Simulation summary

Compound, System, Method, Remark, Result
"Cl-covered Si(001)-2×1, strained by +3.0% in its plane", "reaction SiH4(g) + Cl* → H* + SiH3Cl(g) (exchange with a surface group; the two bonds swap partners) at a surface Si atom, 2.51 nm² cell", RPBE//r2SCAN+rVV10, not checked against measurements, "barrier height referenced to the adsorbed state 1.95 eV; apparent barrier referenced to separated reactants 2.03 eV; E_b,rev referenced to the adsorbed products 1.38 eV; maximum uphill energy along the full pathway through desorption, from any state to any later one 2.03 eV"
clean Ge(001)-2×1, "reaction SiH3CH3(g) → SiH2CH3* + H* (dissociative adsorption) at neighbouring atoms of two dimers in one row (bare Ge and bare Ge), 2.56 nm² cell", RPBE//r2SCAN+rVV10, r2SCAN+rVV10 missed its lab check on barriers, "barrier height referenced to the adsorbed state 0.69 eV; apparent barrier referenced to separated reactants 0.78 eV; activation energy of the reverse reaction 1.37 eV; E_a,overall (largest energy increase from any state to a later one) 0.78 eV"
(10-10)-oriented AlN with a clean surface, "etch step *NH2 + *NH → *N + NH3(g) (NH3 forming from NH2 and a neighbouring NH; once the site has reacted with 3 HF), cell area 0.93 nm²", RPBE//r2SCAN+rVV10, not checked against measurements; the initial surface may have a lower form, activation energy barrier 2.90 eV; reverse barrier height referenced to the adsorbed products 0.35 eV
clean Si(001)-(2×1) with a top layer of As, "reaction Sb (adatom) + As (top layer) → Sb (top layer) + As (adatom) (an adatom's exchange into the top layer), surface supercell of 2.36 nm²", rev-vdW-DF2//r2SCAN+rVV10, not checked against measurements; a lower path may exist, barrier height 1.32 eV; activation energy of the reverse reaction 0.21 eV
hydroxylated m-ZrO2(-111) surface (4.5 bridging OH/nm²), "reaction C4H9O2* + H2 → C4H10O2 + H* at a full inhibitor layer of butanal (bound by butanal + H* → C4H9O*; 3.0 per nm²), supercell area of 1.33 nm²", optB88-vdW//r2SCAN+rVV10, r2SCAN+rVV10 missed its lab check on layers' densities and losses; the reference surface relaxed to a lower form, "surface reaction barrier starting from the adsorbed state 1.38 eV; transition-state energy referenced to the reactants at infinite separation 1.24 eV; reaction energy to the adsorbed products, relative to the separated reactants 1.09 eV; reaction energy to the fully separated products, referenced to the separated reactants 2.79 eV; by-product desorption energy 1.69 eV"
otherwise H-covered Si(110), "reaction GeH4(g) → GeH3* + H* (dissociative adsorption; GeH3 goes to the Si atom and H to the Ge atom) at two bonded surface atoms (bare Si and bare Ge), 1.25 nm² cell", HSE06-D3(BJ)//r2SCAN+rVV10, r2SCAN+rVV10 missed its lab check on barriers; a lower path may exist; one fragment hasn't reached its own site, "barrier height referenced to the adsorbed state 0.57 eV; apparent barrier referenced to separated reactants 0.10 eV; E_a,overall (largest energy increase from any state to a later one) 0.57 eV"
amorphous SiO2 with 4.1 OH per nm², "etch step (*O)2SiF(OH) + HF(g) + NH3(g) → (*O)SiF2(OH) + *OH + NH3(g) (HF breaking the Si-O back bond, with NH3 as the proton's relay), at a site where one Si atom starts bonded to F at 1.59, O at 1.59, O at 1.61, O at 1.63 Å, 1.45 nm² cell", r2SCAN+rVV10, "this method missed its lab check on barriers; one patch of a glass that a learned potential made; one site of one small amorphous model; the reference surface relaxed to a lower form; the surface is metastable, as it has a lower form", E(TS) − E(adsorbed state) 0.48 eV; energy of the TS referenced to the separated reactants -1.12 eV; backward barrier from an intermediate 0.31 eV
"amorphous Si3N4 film surface with NH2 and NH site densities of 4.3 and 4.3 nm⁻², respectively", "reaction NH2* + aniline → NHPh* + NH3, supercell area of 1.16 nm²", r2SCAN+rVV10, this method missed its lab check on barriers; its edge-sharing tetrahedra may be unusually reactive; one patch of a glass that a learned potential made; the adsorbed and transition states count from slightly different forms of the surface; the slab has a lower form, surface reaction barrier starting from the adsorbed state 1.85 eV